Simulation summary

Formula  Space group  Method  N(E) within ~0.4 eV of E_F [states/eV per atom]
L12 Pt₃Sn  Pm3̄m  WC  0.344